Computed values

CeNi2Si [R-3m]; DFT (r2SCAN); net magnetic moment 0.00 μB/atom
La2Pd2O5 [P42/m, no. 84]; DFT (r2SCAN); net magnetic moment 0.00 μB/atom
Cu3TiSe4 [P-43m, no. 215]; DFT (r2SCAN); net magnetic moment 0.00 μB/atom
Na2AuGa [P63/mmc, no. 194]; DFT (r2SCAN); net magnetic moment 0.00 μB/atom
MgBeAs2 [C2/m, no. 12]; DFT (r2SCAN); net magnetic moment 0.00 μB/atom
HfTeI [P-1]; r2SCAN+rVV10; net magnetic moment 0.00 μB/atom
K5Nb4SbO15 [Cm, no. 8]; DFT (r2SCAN); net magnetic moment 0.00 μB/atom
InC2N3 [Pm]; optB86b-vdW; net magnetic moment 0.00 μB/atom
BaPd [P63/mmc]; DFT (r2SCAN); net magnetic moment 0.00 μB/atom
Li5VO2F4 [P31m, no. 157]; r2SCAN+U; net magnetic moment 0.00 μB/atom
BaAuSb2 [P4/nmm, no. 129]; r2SCAN+rVV10; net magnetic moment 0.00 μB/atom
TiWAl6 [P4/mmm, no. 123]; DFT (r2SCAN); net magnetic moment 0.00 μB/atom
Hf2PtSi [Amm2]; rev-vdW-DF2; net magnetic moment 0.00 μB/atom
NaWO3F [P21, no. 4]; r2SCAN+rVV10; net magnetic moment 0.00 μB/atom
Sb(SO4)F [P-1, no. 2]; r2SCAN+rVV10; net magnetic moment 0.00 μB/atom
HfH [P42/mmc, no. 131]; DFT (r2SCAN); net magnetic moment 0.00 μB/atom